Calculated properties

According to r2SCAN meta-GGA, an N dangling bond (backed by three Ga) with added H near the interface of Al2O3 on GaN(0001) (1.3 Å into the GaN from interface 2, the N face, (000-1), of GaN against Al2O3) (remark: one site in one model; a lower structure may be missing; not checked against measurements) has a binding energy (positive if bound) relative to interstitial H 5.1 Å into the GaN (Fermi level at the VBM of GaN) of 2.27 eV, a binding energy (positive if bound) relative to interstitial H 5.1 Å into the GaN (Fermi level at mid-gap of GaN) of 3.23 eV and a binding energy (positive if bound) relative to interstitial H 5.1 Å into the GaN (Fermi level at the CBM of GaN) of 3.01 eV.